First-principles data

Q: What does r²SCAN+rVV10 give for a surface Hf atom (bonded to 5 O, and to O of the adsorbate; 1.8 Å below the adsorbate-free surface's top heavy atom) beside reacted acetylacetone (enol) (split into C5H7O2 (on Hf) and H (on O)) on bare a-HfO$_{2}$ (at a coverage of 0.84/nm²) (remark: one small patch, and a learned potential made the glass; other products may be lower)?
A: The shortest Hf-O bond distance is 2.04 Å, the d$_{max}$(Hf–O) is 2.14 Å and the distance from surface Hf to the bonded O atom of the adsorbate is 2.10 Å.